DFT results

Cr1 N6 Nb3 Zr2 (#156) was studied in PBEsol+DMFT, where its calculated bandgap equals 0.00 eV. Sn3Si3C4Ge2 (Cm) (+0.8% biaxial strain in the (001) plane) was studied in r²SCAN, where its DOS within ~0.4 eV of EF equals 0.110 states/eV per atom, its strain-induced change in total energy equals 1.488 meV per atom and its mean biaxial stress (tension positive) equals 1.899 GPa. Ag4 Bi3 Ca4 Sb1 (#107) was studied in PET-OMAD-S (machine-learned potential) (remark: without LO-TO splitting), where its highest phonon wavenumber at q = 0 (without LO–TO splitting) equals 168 1/cm. B2 H12 N2 Si2 (#14) was studied in r²SCAN+rVV10, where its atomic volume equals 9.1 A^3/atom. C2 Pd5 Pt1 (#5) was studied in r²SCAN, where its formation energy equals 0.15 eV atom⁻¹. Within MACE-MPA-0 (machine-learned potential), O3 Rb1 Sn2 Tl1 (#166) is found to have a softest optical mode frequency at q = 0 (negative if unstable) of -75.74 1/cm. Tl2LiMnH6 (P-3m1) (at 6 GPa) was studied in r²SCAN, where its maximum local spin moment equals 1.632 μB and its orbital moment of the most magnetic element equals -0.017 μB. Within SCAN, Ba2 Ga1 O6 V1 (#225) is found to have a formation energy of -2.79 eV atom⁻¹.